DFT results

r²SCAN+rVV10 predicts that MgO(100) with a TaC(100) overlayer has a shortest nearest-neighbour distance across the interface of 2.42 Å and an interfacial dipole shift of 0.945 eV.
r²SCAN+rVV10 gives SrS2(112) with a Cs2PtCl6(110) overlayer a work of separation W_sep of 0.300 J/m2, a shortest nearest-neighbour distance across the interface of 2.95 Å and an interfacial dipole shift of 0.994 eV.
r²SCAN+rVV10 gives PbZrO3(001) with a MnPd(001) overlayer a shortest nearest-neighbour distance across the interface of 2.04 Å.
r²SCAN+rVV10 with HSE06 band edges predicts that LiNbO3(11-20)/triclinic HfZrO4(110) [baddeleyite (110)] has a VBO (LiNbO3 − HfZrO4) of -0.681 eV and a CBO (LiNbO3 − HfZrO4) of -1.01 eV.
r²SCAN+rVV10 gives Pb2ZrTiO6(110) [perovskite (100)] with a MgO(100) overlayer a work of separation W_sep of 2.03 J/m2, a shortest nearest-neighbour distance across the interface of 2.10 Å and an interfacial dipole shift of -0.308 eV.
r²SCAN+rVV10 with HSE06 band edges predicts that Sb2Te3 monolayer/RhTe2 (remark: this method failed a lab check: a barrier's change between two contacts, against spectra) has a Schottky barrier to the conduction band of 0.255 eV and a Schottky barrier to the valence band of 0.479 eV.
r²SCAN with HSE06 band edges gives Ho on ZnS(110) (remark: this method failed a lab check: a barrier's change between two contacts on one III–V crystal; this method failed a lab check: a barrier's change between two nitrides or other such compounds on Si or Ge; 4f levels left out) a Schottky barrier to the conduction band of 0.787 eV and a Schottky barrier to the valence band of 2.57 eV.
r²SCAN+rVV10 with HSE06 band edges gives NiTiO3(0001) contacted by Ti(0001) (remark: this method failed a lab check: a barrier's change between two metals on one substrate) a Schottky barrier to the conduction band of 0.685 eV and a Schottky barrier to the valence band of 3.48 eV.
r²SCAN gives orthorhombic Ta3B2C (Cmmm, #65) a density of 14.02 g/cm³, a signed distance to the hull of all other phases (positive above) of 98 meV per atom, a cohesive energy of 8.03 eV per atom and a Fermi-level density of states of 0.47 per eV per atom.
r²SCAN+rVV10 with HSE06 band edges predicts that HfO2(010) [Pbca]/ZnAl2S4(100) has a VBO (HfO2 − ZnAl2S4) of -2.36 eV and a CBO (HfO2 − ZnAl2S4) of 0.240 eV.
r²SCAN+rVV10 gives cubic ZnS(111)B with a Sb(0001) overlayer, fit 3 (remark: this method failed a lab check: work of separation) a work of separation W_sep of 0.522 J/m2.
r²SCAN+rVV10 predicts that Fm-3m BaF2(111) on P-3m1 Ag2BaS2(0001) has a work of separation W_sep of 0.663 J/m2, a shortest nearest-neighbour distance across the interface of 2.39 Å and an interfacial dipole shift of -0.310 eV.